DFT results

bare Ru(0001), reaction Hf(NMe2)4 → C8H23HfN4* + H* (by C-H scission; Hf(NMe2)4 = tetrakis(dimethylamido)hafnium) at a full inhibitor layer of pivalic acid (bound by tBuCOOH → C5H9O2* + ½ H2; 3.8 per nm²), 1.57 nm² cell
functional: r²SCAN+rVV10
Bader net atomic charge of the reacting Ru at the saddle point: 0.02 e
Bader net atomic charge of the reacting C at the saddle point: 0.58 e
Bader net atomic charge of the reacting H at the saddle point: -0.20 e

amorphous InGaZnO₄ quenched at 3 K/ps, Ga atom (bonded to 5 O; 3.00 Å from the defect) at an O vacancy holding two H (charge 0; as two H on metals; the missing O was bonded to 3 In and 1 Zn; nearest metals Zn at 1.9 Å, In at 2.2 Å, In at 2.2 Å, In at 2.3 Å and Ga at 3.1 Å)
functional: LAK on r²SCAN geometries
remark: such values missed their lab check; a learned potential made the glass
C_Q (e²qQ/h) of ⁷¹Ga: -17.6 MHz

m-HfO₂(001) surface hydroxylated with 7.6 bridge-bonded OH per nm², reaction O-H* + (O)2HfCl2* → (O)3HfCl* + HCl (later ligand exchange; following O-H* + HfCl4 → O-HfCl3* + HCl and then O-H* + O-HfCl3* → (O)2HfCl2* + HCl; the grafted Hf is bonded to three O of the surface; one surface proton has also moved), in-plane supercell area 1.06 nm²
functional: r²SCAN+rVV10
remark: the saddle may be that of another motion
change in activation barrier due to zero-point energy: -0.11 eV

Si(110), with one F on each top Si atom, etch step (*Si)(*SiF)2SiF + H2O(g) + H2O(g) → (*Si)(*SiF)2Si(OH) + HF(g) + H2O(g) (H2O replacing F, with a second H2O as the proton's relay), 1.25 nm² cell
functional: HSE06-D3(BJ)//r²SCAN+rVV10 with a CCSD(T) cluster correction
remark: r2SCAN+rVV10 missed its lab check on barriers; a higher saddle may lie on the way
activation barrier relative to the adsorbed reactants: 0.99 eV
TS energy relative to isolated reactants: 0.13 eV
E(TS) − E(adsorbed products): 0.19 eV
overall activation barrier including desorption (largest uphill energy difference from any state to a later one): 1.05 eV

α-cristobalite SiO2(101) with 4.9 single silanols per nm², surface O atom (bonded to H, and to Ge of the adsorbate; accepting an H bond from O, donating an H bond to O; 1.4 Å above the adsorbate-free surface's top heavy atom) beside reacted GeF4 (split into F3GeHO (with OH from the slab, with no bond to the surface) and F (on Si)), coverage 0.61 per nm²
functional: r²SCAN ΔSCF on r²SCAN+rVV10 geometries
remark: its lab check passed, but had no case like this; other products may be lower
BE(O 1s) relative to E_vac of the surface prior to adsorption (single-line experimental calibration): 538.75 eV
O 1s core-level shift with respect to the substrate line: 0.78 eV
initial-state O 1s chemical shift referenced to the substrate signal: 0.55 eV
final-state relaxation term in BE(O 1s) − BE(substrate O 1s): 0.23 eV

Mo(110) surface, no adsorbates or surface termination groups, reaction F* + SiMe3* → SiMe3F (ligand's removal by a reducing agent's fragment; following SiMe3F → SiMe3* + F*; the grafted Si is bonded to three Mo of the surface), in-plane supercell area 1.12 nm²
functional: RPBE//r²SCAN+rVV10
remark: not checked against measurements
reaction barrier: 1.19 eV
reverse activation barrier measured from the adsorbed final state: 1.16 eV
overall barrier height, largest energy difference between any state and a later, higher one, counting desorption: 1.19 eV

N adatom on Rh(111) precovered with 11.9 F atoms per nm², slab cell with a surface area of 1.01 nm²
functional: rev-vdW-DF2
remark: this method missed its lab check on clean surfaces
formation energy referenced to gas-phase NH₃ and H₂: 1.20 eV
ΔΔE_ads vs. clean surface (positive = weaker binding): 0.85 eV

gas-phase reaction Sn(NEt2)2 → Sn(NEt2) + NEt2
functional: CCSD(T)//PBE0-D3(BJ)
remark: not checked against measurements
reaction enthalpy for bond cleavage at 298 K: 247.5 kJ/mol

sapphire (Al₂O₃), germanium–vacancy pair moving on the aluminum sublattice, path: the lowest for long-range travel within one plane, charge -2
functional: r²SCAN
remark: a rival form or path lies close; not checked against measurements
ΔVm (> 0 if the migration barrier rises under compression): 2.0 Å^3
rate of change of the diffusion barrier with equibiaxial tensile strain in the (001) plane: 78 meV/%
smallest signed change in migration barrier per unit tensile strain over all orientations, uniaxial stress along [100]: -19 meV/%
max. dE_m/dε over orientations (uniaxial stress ∥ [100], tensile ε > 0): 71 meV/%

wz-AlN:Zn,Hf with 8.33% Zn and 8.33% Hf as percentages of all cation sites, (0001)-oriented film at -1% biaxial strain, single Al₄₀Zn₄Hf₄N₄₈ special quasirandom structure
functional: r²SCAN+rVV10
mean Z* of N normal to the c axis: -2.59 e
average Born effective charge of N along the c axis: -2.78 e

Si vacancy near the interface of coherently strained Si₀.₇₅Ge₀.₂₅ on a Si(001) substrate, distance from interface 1 into Si₀.₇₅Ge₀.₂₅ = 2.1 Å, 4 bonds to Si
functional: TASK
remark: one site in one model; a nearby site is lower; a lower state of another sort isn't counted; the same calculation in HSE06 missed its lab check
spacing of the (q/q−1) and (q+1/q) charge transition levels, U_eff = ε(q/q−1) − ε(q+1/q), at q = +1: 0.02 eV
spacing of the (q/q−1) and (q+1/q) charge transition levels, U_eff = ε(q/q−1) − ε(q+1/q), at q = 0: 0.76 eV
spacing of the (q/q−1) and (q+1/q) charge transition levels, U_eff = ε(q/q−1) − ε(q+1/q), at q = -1: -0.01 eV